Simulation summary

Q: What does PBE0-D4//rev-vdW-DF2 give for solid W(C8H10)(CO)3 (C8H10 has SMILES Cc1cccc(C)c1) (molecular crystal, SG P21/m, 2 f.u./primitive cell, hypothetical packing modeled on the Cr analog) (remark: the same calculation in rev-vdW-DF2 missed its lab check on differences between like compounds; melting and decomposition are ignored; this method overstates metal-organics' vapor pressures, on average over tenfold)?
A: The log10 of the vapor pressure in Pa (25 °C) is -2.4, the log10 of the vapor pressure in Pa (100 °C) is 1.2, the log10 of the vapor pressure in Pa (150 °C) is 2.9, the log10 of the vapor pressure in Pa (200 °C) is 4.3 and the sublimation temperature at a vapor pressure of 1 Torr is 398 K.

Q: What does r²SCAN+rVV10 give for Ga/Ta co-doped tetragonal Hf0.5Zr0.5O2 (P42/nmc) with 12.5% Ga and 12.5% Ta on the cation sites (fully relaxed, single Hf12Zr12Ga4Ta4O64 SQS) (remark: this method missed its lab check; the tetragonal cell is distorted, and is tetragonal only on average; the cell is held, and may deform if free; linear only in small fields)?
A: The mean static permittivity (at fixed strain) is 43.1, the lowest principal static permittivity (at fixed strain) is 18.0, the middle principal static permittivity (at fixed strain) is 40.9 and the highest principal static permittivity (at fixed strain) is 70.4.

Task: estimate the LAK + Boltzmann transport with a constant relaxation time result for La3Ge3Cl2 (C2/m) (r2SCAN structure, axes b < c < a) (remark: the same calculation in r2SCAN missed its lab check on Hall coefficients for a constant mean free path; without dispersion, so weakly bound layers or chains may lie too far apart; the mean Hall coefficient's sign depends on the scattering that is assumed; so anisotropic that a polycrystal's value can lie far from the mean).
Answer: ordinary weak-field Hall coefficient at 295 K (negative if electron-like) (averaged over directions) -4.59 ×10⁻¹⁰ m³/C

Q: What does r²SCAN+rVV10 give for the band of the antisymmetric Si-H stretch of SiH3 bonded to Ge (2 modes per cell) at the reacting site after the step SiH4(g) → SiH3* + H* (at neighbouring atoms of two dimers in one row (bare Ge and bare Ge)) on clean, 2×1-reconstructed (001) face of silicon (in-plane cell area of 2.4 nm²) (remark: the product may have lower forms)?
A: The harmonic wavenumber (intensity-weighted mean) is 2229 cm-1, the anharmonic wavenumber (Morse estimate) is 2152 cm-1 and the harmonic wavenumber with D in place of H is 1611 cm-1.

Q: What does r²SCAN give for the 102 O atoms in In-Ga-Zn oxide (amorphous, 4:1:1 metal atomic ratio) (pristine structure from quench run 1) (remark: not checked against measurements; a learned potential made the glass)?
A: The mean initial-state O 1s binding-energy shift (of the 10 bonded to 3 In and 1 Ga, relative to the mean of all) is 0.10 eV, the mean initial-state O 1s binding-energy shift (of the 13 bonded to 3 In and 1 Zn, relative to the mean of all) is 0.15 eV, the mean initial-state O 1s binding-energy shift (of the 15 bonded to 4 In, relative to the mean of all) is 0.09 eV and the mean initial-state O 1s binding-energy shift (of the 5 bonded to 1 In, 1 Ga and 1 Zn, relative to the mean of all) is -0.07 eV.

Task: estimate the ωB97M-V/SMD//B3LYP-D4 result for the oxidation of the Si–Ge bond in the SiGe cluster model Si(OH)3-GeH3 by H2O2 in aqueous solution (stepwise oxidation mechanism, 3 additional explicit waters, etchant concentration 1 mol/L) (remark: this method missed its lab check; the change with temperature is unreliable; ωB97M-V's barriers for Ge and SiGe are far above those from measured etch rates).
Answer: Gibbs energy barrier at 80 °C (largest rise from the reactants or any minimum reached first) 108.0 kJ/mol and log10 of the Eyring rate per bond in s⁻¹ (80 °C, 1 mol/L of etchant) -3.1

Q: What does r²SCAN + a Boltzmann size-effect model give for Al1 B2 (P6/mmm, no. 191) (single-crystalline, (10-10) top surface, in-plane current with I ⟂ [-12-10], specularity parameter p = 0 at all surfaces) (remark: not checked against measurements; its bulk resistivity comes from a calculation that missed its lab check)?
A: The square-wire resistivity at 295 K (5 nm wide) is 17.0 μΩ cm, the square-wire resistivity at 295 K (10 nm wide) is 10.7 μΩ cm and the square-wire resistivity at 295 K (20 nm wide) is 7.22 μΩ cm.

Q: What does GGA-PBEsol give for W on Ta's site in Ta (Im-3m) (remark: this method missed its lab check)?
A: The relaxation volume is -2.3 Å³, the slope of the formation energy with tensile biaxial strain in the (110) plane is 29 meV/% and the slope of the formation energy with tensile strain under uniaxial stress along [100] is 8 meV/%.

Task: estimate the rev-vdW-DF2//r²SCAN+rVV10 result for benzoic acid adsorbed on bare Ru(0001) (1.01 nm² cell) (remark: this method missed its lab check on desorption).
Answer: molecular adsorption energy (negative if bound) -2.87 eV

Q: What does r²SCAN+rVV10 give for an N atom (bonded to 3 C) of gaseous trimethylamine (NMe3) (one molecule in free space)?
A: The bond length N-C is 1.45 Å.

Task: estimate the HSE06 on r²SCAN+rVV10 geometries result for tetragonal (P42/nmc) ZrO2 with La on 3.12% of the cation sites and Nb on 3.12% of the cation sites (stress-free, one quasi-random Zr30LaNbO64 cell) (remark: not checked against measurements).
Answer: calculated band gap (counting any defect levels) 4.94 eV

Q: What does transition-state theory on r²SCAN+rVV10 (no better than guessing on published processes) give for the initial uptake of MoO2Cl2 after the inhibitor (dimethylamino)trimethylsilane (100 Pa; a layer with a one-molecule gap in each cell wherever it stays) on pair of bare Mo(110) and, as its reference, amorphous InGaZnO4 with 6.9 OH/nm² (precursor pressure of 10 Pa) (remark: this method missed its lab check on sticking probabilities; first steps on ideal surfaces, not a film's selectivity; one patch of a glass that a learned potential made; the limits are for a further step that takes 1 s or no time; the slab has a lower form; this approach missed its lab check on selectivity; uptake on InGaZnO4 is rough; uptake on Mo(110) may be too high)?
A: The lower limit of log10 of the uptake rate on Mo(110) over that on InGaZnO4 (400 °C) is 0.0 and the upper limit of log10 of the uptake rate on Mo(110) over that on InGaZnO4 (400 °C) is 3.6.